First-principles data

Crystal	Symmetry	Method	Mean linear thermal expansivity α (r2SCAN+U, T = 300 K) [10⁻⁶/K]	Average linear CTE (300–1000 K, r2SCAN+U) [10⁻⁶/K]	Average Grüneisen parameter at 300 K (r2SCAN+U)
Al3FeO6	R3	r²SCAN+U, quasi-harmonic to first order	6.0	7.9	1.36